Computed values

Within HSE06, LiCuNpS$_3$ [No. 63] is found to have a calculated band-gap energy of 2.02 eV.